formula; case; theory; remark; result
diamond (Fd-3m) with Sb on 1.56% of the C sites (2.8×10²¹ cm⁻³); periodic array of neutral dopants, at the undoped r2SCAN lattice, no spin-orbit coupling; LAK on r²SCAN geometries; not checked against measurements; E_F − E_C (undoped host with the same number of electrons in jellium) 0.411 eV
substitutionally F-doped Zn2SnO4 (P4122) (3.12% of O sites, 1.5×10²¹ cm⁻³); neutral dopants in a periodic cell, adjacent to 3 Zn and 1 Sn, pure-host r2SCAN lattice, point group 1 at the site, spin-orbit coupling excluded; LAK on r²SCAN geometries; "not checked against measurements; another form is close in energy, and other methods may prefer it"; "E_F − E_C (rigid-band approximation, undoped host at the same electron concentration) 1.361 eV; D(E_F) for rigid bands of the pure host at matched electron density 2.2e+21 per eV per cm³"
P63mc phase of ZnO incorporating 2.6×10²¹ Tl atoms per cm³ in place of 6.25% of its Zn atoms; periodic charge-neutral doping, pristine r2SCAN lattice constants, SOC not included; r²SCAN; not checked against measurements; "E_F − E_C (rigid-band approximation, undoped host at the same electron concentration) 1.769 eV; D(E_F) for rigid bands of the pure host at matched electron density 3.3e+21 per eV per cm³"
ZnTe (space group F-43m) doped with 2.8×10²⁰ cm⁻³ I occupying 1.56% of the Te sublattice; periodically repeated neutral impurity, at the pure host's r2SCAN+rVV10 lattice constants, SOC not included; TASK on r²SCAN geometries; "not checked against measurements; the sampled k-points may miss some valleys"; E_F − E_C (undoped host with the same number of electrons in jellium) 0.389 eV
3C-SiC:Se (F-43m, [Se] = 1.5×10²¹ cm⁻³, 3.12% of Si sites); non-SOC calculation, ordered array of charge-neutral dopants, undoped r2SCAN cell parameters, dopant point group -43m; r²SCAN; "not checked against measurements; another form is close in energy, and other methods may prefer it"; "E_F − E_C (rigid-band approximation, undoped host at the same electron concentration) 0.960 eV; D(E_F) for rigid bands of the pure host at matched electron density 5.6e+21 per eV per cm³"
heavily doped InGaZnO4 (R3m) in which 1.4×10²¹ tellurium atoms per cm³ replace 11.1% of the indium atoms; gallium and zinc occupying different crystal layers, neutral dopant superlattice, r2SCAN cell parameters of the undoped host, site symmetry m (C_s), SOC excluded; HSE06 on r²SCAN geometries; "not checked against measurements; another form is close in energy, and other methods may prefer it"; E_F − E_C (undoped host with the same number of electrons in jellium) 1.374 eV
Zn2SnO4 (P4122) with Ta on 6.25% of the Sn sites (7.7×10²⁰ cm⁻³); periodic array of neutral dopants, at the undoped r2SCAN lattice, no spin-orbit coupling; TASK on r²SCAN geometries; not checked against measurements; "E_F − E_C (rigid-band approximation, undoped host at the same electron concentration) 0.888 eV; D(E_F) for rigid bands of the pure host at matched electron density 1.6e+21 per eV per cm³"
Zn2SnO4 (P4122) containing 7.7×10²⁰ cm⁻³ substitutional Ti on Zn sites (3.12% site fraction); periodically repeated neutral dopants, site with 6 O neighbors, r2SCAN lattice constants of the pristine host, no SOC; LAK on r²SCAN geometries; not checked against measurements; Fermi level relative to the conduction band minimum 0.935 eV